Simulation summary

| Formula | Space group | Theory | Enthalpy of formation [eV atom⁻¹] |
|---|---|---|---|
| MgTi₂Sn | P4/mmm, no. 123 | r²SCAN | -0.20 |
| HfMoS₃Te | P3m1, no. 156 | r2SCAN+rVV10 | -1.13 |